sulvanite Cu3S4V [No. 215]
functional: PBEsol
lattice constant a: 5.335 Å
density: 4.043 g/cm³
mean distance to the nearest neighbour: 2.235 Å
experimental value: a = 5.38 Å (H2_4, diffraction), density = 4 g/cm³ (sulvanite)

C5Ge4Si [No. 160], 2 GPa
functional: r2SCAN+rVV10
lattice constant a: 3.009 Å
lattice constant c: 47.09 Å
density: 5.109 g/cm³
mean distance to the nearest neighbour: 1.876 Å
shortest distance from Si to its first shell of neighbours: 2.438 Å
longest distance from Si to its first shell of neighbours: 2.438 Å